Computed values

r2SCAN+rVV10 on r2SCAN geometries predicts that one impact of a neutral 25 eV Ar atom on β-Si3N4(0001) with 6.0 NH2 and 6.0 NH per nm², after 4.0 exchanges per nm² of NH2 for Cl (incident along the normal, aimed at a point 0.1 Å from the highest Si atom, on a line that passes 0.53 Å from H 0.8 Å above the top and 0.93 Å from N at the top, slab at 0 K, at the moment of the greatest force on the projectile) (remark: not checked against measurements; one trajectory, not a mean) has a system potential energy measured from that of the unperturbed target and the free projectile of 6.19 eV. RPBE on r2SCAN geometries gives one impact of a neutral 25 eV Kr atom on rearranged form of amorphous SiO2 with F (incident along the normal, aimed at a point 0.1 Å from the highest Si atom, on a line that passes 0.89 Å from F 0.8 Å above the top and 0.10 Å from Si 0.4 Å below the top, slab at 0 K, at the moment of the greatest force on the projectile) (remark: not checked against measurements; one trajectory, not a mean; a learned potential made the glass) a system potential energy measured from that of the unperturbed target and the free projectile of 11.40 eV. r²SCAN gives one impact of a neutral 25 eV Ar atom on Br-Si(100)(2×1) with one Si-Br bond on each dimer atom (incident along the surface normal, impact point 0.1 Å from the centre of the widest gap among the topmost atoms, path 1.90 Å from Si at 1.2 Å below the top and 0.15 Å from Si at 2.5 Å below the top, substrate at 0 K, snapshot at maximum force on the projectile) (remark: not checked against measurements; one trajectory, not a mean) a system potential energy measured from that of the unperturbed target and the free projectile of 13.77 eV. RPBE on r2SCAN geometries predicts that one impact of a neutral 50 eV Ar atom on clean Si0.5Ge0.5(100) with the p(2×2) buckled-dimer reconstruction (incident along the normal, aimed at a point 0.1 Å from the highest Si atom, on a line that passes 0.10 Å from Si 0.9 Å below the top and 1.97 Å from Ge 3.1 Å below the top, slab at 0 K, at the moment of the greatest force on the projectile) (remark: not checked against measurements; one trajectory, not a mean) has a system potential energy measured from that of the unperturbed target and the free projectile of 24.05 eV. PBEsol on r2SCAN geometries predicts that one impact of a neutral 50 eV Ar atom on half-monolayer O on Mo(110), (2×1) structure with O in threefold-coordinated hollow sites (incident along the surface normal, impact point 0.1 Å from the centre of the widest gap among the topmost atoms, path 1.57 Å from Mo at 0.1 Å below the top and 1.60 Å from Mo at 0.1 Å below the top, substrate at 0 K, snapshot at maximum force on the projectile) (remark: not checked against measurements; one trajectory, not a mean) has a system potential energy measured from that of the unperturbed target and the free projectile of 27.93 eV.